Formula & Space group & Case & Functional & Remark & Result \\
\hline
AuCu3-type UIr3(111) slab & - & 4.6 Å thick & HSE06 & - & DOS within ~0.2 eV of E_F 1.064 states/eV per atom \\
Ag4Cu(110) slab & C2/c, #15 & 8.7 Å thick & r2SCAN & doubtful & DOS within ~0.2 eV of E_F 0.317 states/eV per atom \\
NbSeTe & R3m & sheet, 3 layers & rVV10 & - & DOS within ~0.2 eV of E_F 1.060 states/eV per atom \\
CaScSe2 & P4/mmm, #123 & - & optPBE-vdW & - & DOS within ~0.2 eV of E_F 0.455 states/eV per atom; Fermi-surface average of v_F 5.190 10⁵ m/s \\
La4Sn2O & I4/mmm & (100) surface, 12.1 Å film & r²SCAN+D3(BJ)-ATM & - & DOS within ~0.2 eV of E_F 1.067 states/eV per atom \\
Mg3Y2Au4(10-10) slab & P-3m1, #164 & 4.1 Å thick & MS0 & - & DOS within ~0.2 eV of E_F 0.545 states/eV per atom \\
Ir5Al6(001) slab & Immm, #71 & 6.3 Å thick & PBEsol & - & DOS within ~0.2 eV of E_F 0.372 states/eV per atom \\
CrPd3Au & C2/c & (001) surface, 6.8 Å film & PBEsol & not the ground state & DOS within ~0.2 eV of E_F 1.211 states/eV per atom; spin polarisation near the Fermi level 58.78 %; maximum atom-resolved spin moment 3.429 μ_B \\
IrPd3As8 & R-3 & (0001) surface, 10.4 Å film & HISS & - & DOS within ~0.2 eV of E_F 0.367 states/eV per atom \\
LaIrRhSnP(100) slab & P4/nmm, #129 & 6.2 Å thick & LDA & - & DOS within ~0.2 eV of E_F 0.620 states/eV per atom \\
Cu2FeSnS4(100) slab & I-42m, #121 & 10.8 Å thick & PBEsol & not the ground state & DOS within ~0.2 eV of E_F 0.509 states/eV per atom; spin polarisation near the Fermi level -2.14 %; maximum atom-resolved spin moment 2.855 μ_B \\
ordered W0.5Mo0.5Ge2(110) slab & P4/mmm, #123 & 9.3 Å thick & PBEsol & - & DOS within ~0.2 eV of E_F 0.630 states/eV per atom \\